DFT results

Task: estimate the r2SCAN result for IrCuSi2 in P-6m2.
Answer: atomic volume 14.7 A^3/atom

Q: What does r2SCAN+rVV10 give for hexagonal Hf₆AlP₂ in No. 190?
A: The formation enthalpy is -0.84 eV atom⁻¹.

Q: What does r2SCAN give for cubic Fe₃Zn₃Ge₄ in No. 229?
A: The largest atomic magnetic moment is 2.40 Bohr magnetons, the saturation magnetic polarisation J_s is 0.00 T, the abs(P(E_F)) is 0.00 % and the min(E_non-FM) − E_FM is -66 meV per magnetic atom.

Task: estimate the r2SCAN+U result for Zn2FeScO5 in P63/mmc.
Answer: elastic shear modulus 59 GPa and Young's modulus (Y) 159 GPa

Task: estimate the r2SCAN result for monoclinic Zn₄BeO₅ in No. 4.
Answer: calculated minimum direct band gap 1.97 eV

Q: What does r2SCAN give for tetragonal KMn₄GaSe₂ in No. 123?
A: The formation enthalpy is -0.67 eV atom⁻¹.

Task: estimate the r2SCAN+rVV10 result for monoclinic TiSbTe₄ in No. 11.
Answer: magnetization M 0.00 Bohr magnetons per atom

Q: What does r2SCAN give for Ag2Mg2SiO5 in P21/m?
A: The magnetization M is 0.00 Bohr magnetons per atom.

Q: What does r2SCAN+rVV10 give for trigonal AlGeSe in No. 164?
A: The magnetization M is 0.00 Bohr magnetons per atom.

Q: What does r2SCAN give for rhombohedral CoAlO₃ in No. 148?
A: The bulk modulus B is 263 GPa.

Q: What does r2SCAN+U give for monoclinic Ga₂CrO₅ in No. 10?
A: The formation enthalpy is -2.11 eV atom⁻¹.

Q: What does r2SCAN+rVV10 give for the (0001) face of rhombohedral Cs₂NaMo₃O₉F₃ in No. 146?
A: The surface energy is 0.47 J m⁻².